Simulation summary

According to DFT (PBEsol), Au2Ag3Pd3In2 in Pm (remark: doubtful: the cell and its end members may not have kept one structure) has a mixing enthalpy with respect to R3m AuAg3In and R3m AuPd3In of -24.82 meV atom⁻¹.